{"compound": "monoclinic Pd2GeO6", "space_group": "C2/m", "method": "SevenNet-0+D3(BJ) (machine-learned potential)", "volume [Å³/atom]": 12.5}
{"compound": "Ag3PtAlGa", "space_group": "Pm", "method": "r2SCAN meta-GGA", "volume [Å³/atom]": 16.2}